First-principles data

a free-standing (100) film of 6 cation layers cut from cubic (Fm-3m) ZrO2 (with 1 H2O taken up on each face per 26 Å² cell) was studied in one-shot HSE06 on r2SCAN+rVV10 orbitals and geometries (remark: not checked against measurements), where its E(parent bulk) − E(monoclinic P21/c bulk) equals 174.4 meV per cation.

a free-standing (011) slab of polar orthorhombic (Pca21) Hf0.5Zr0.5O2 with 8 cation layers (polar axis c, Hf and Zr in alternate planes, with 1 × (O replaced by NH) on each face per 37 Å² cell) was studied in HSE06 on r2SCAN+rVV10 geometries (remark: not checked against measurements), where its E(parent bulk) − E(monoclinic P21/c bulk) equals 66.5 meV per cation.